First-principles data

Q: What does Meep, on r²SCAN with the gap of HSE06 give for DyBiSbAsSe6 (P21/m) (remark: a lower bound)?
A: The WGP ER (λ = 365 nm) is 67.6 dB.

Task: estimate the Meep, on r²SCAN with the gap of VASP's r²SCAN result for In₂Y₂Te₃Se (#160) (gap: own, wavelength: 365, period: 100, width: 30, height: 150).
Answer: WGP ER (λ = 365 nm) 43.8 dB and wire-grid polarizer transmittance at 365 nm 61 %

Task: estimate the Meep, on r²SCAN with the gap of HSE06 result for ZrRhBi (F-43m) (gap: HSE06, wavelength: 365, period: 100, width: 30, height: 150).
Answer: WGP ER (λ = 365 nm) 44.5 dB and wire-grid polarizer transmittance at 365 nm 62 %

Task: estimate the Meep, on r²SCAN+U with the gap of HSE06 result for Cu₂CaO₄ (#88).
Answer: WGP ER (λ = 365 nm) 19.8 dB and wire-grid polarizer transmittance at 365 nm 71 %

Q: What does Meep, on r²SCAN+U with the gap of HSE06 give for vanadium(II) oxide (VO) (#59)?
A: The WGP ER (λ = 365 nm) is 0.4 dB and the wire-grid polarizer transmittance at 365 nm is 96 %.

Q: What does Meep, on r²SCAN give for ReWTaTi (#216)?
A: The WGP ER (λ = 365 nm) is 41.2 dB and the wire-grid polarizer transmittance at 365 nm is 62 %.

Task: estimate the Meep, on r²SCAN+rVV10 with the gap of HSE06 result for Cd₄Te₃Se (#25).
Answer: WGP ER (λ = 365 nm) 14.0 dB and wire-grid polarizer transmittance at 365 nm 76 %

Q: What does Meep, on r²SCAN+rVV10 give for IrTe₃ (#14) (gap: own, wavelength: 365, period: 100, width: 30, height: 150)?
A: The WGP ER (λ = 365 nm) is 41.2 dB and the wire-grid polarizer transmittance at 365 nm is 63 %.

Task: estimate the Meep, on r²SCAN with the gap of HSE06 result for trineptunium octoxide (Np₃O₈) (#6).
Answer: WGP ER (λ = 365 nm) 4.4 dB and wire-grid polarizer transmittance at 365 nm 88 %

Q: What does Meep, on r²SCAN give for ReW₂Ti (#51)?
A: The WGP ER (λ = 365 nm) is 46.0 dB and the wire-grid polarizer transmittance at 365 nm is 61 %.

Task: estimate the Meep, on r²SCAN+U with the gap of HSE06 result for AlV7O16 (C2/c) (gap: HSE06, wavelength: 365, period: 100, width: 30, height: 150).
Answer: WGP ER (λ = 365 nm) 4.4 dB and wire-grid polarizer transmittance at 365 nm 89 %

Task: estimate the Meep, on r²SCAN with the gap of HSE06 result for NiHfGe (#216).
Answer: WGP ER (λ = 365 nm) 42.5 dB and wire-grid polarizer transmittance at 365 nm 56 %